DFT results

We ran DFT (LDA) on MoNbN2I2 in No. 187 (remark: doubtful: it includes the strain energy of another functional's geometry) and found that its formation energy is -0.09 eV per atom.
We ran SevenNet-l3i5 (machine-learned potential) on SnAl2PbO6 in No. 155 and found that its formation energy is -1.98 eV per atom.
We ran PBE+U on Gd10NiSb5 in I422 and found that its formation energy is -0.78 eV per atom.
We ran DFT-PBEsol on SnSi5C3Ge3 in P3m1 and found that its formation energy is 0.12 eV per atom.
We ran DFT (LDA) on AlRu2Mo in No. 225 and found that its formation energy is -0.30 eV per atom.
We ran vdW-DF-cx on GeSnS3Se in P3m1 (remark: doubtful: it includes the strain energy of another functional's geometry) and found that its formation energy is -0.38 eV per atom.
When ReWO6 in No. 123 (started as P4/mmm) is calculated with DFT-PBEsol, the formation energy is -1.92 eV per atom.
When MoGeO4 in No. 65 is calculated with DFT-PBE, the formation energy is -1.70 eV per atom.